At the RPBE level, a C11b MoSi2 bicrystal with Si-for-Mo substitution at its (112)[1-10] symmetric tilt boundary (solute coverage 1.22 atoms/nm²) (remark: not checked against measurements) shows a segregation energy from the same sort of site in bulk MoSi2 (negative if bound) (most stable site) of -2.21 eV.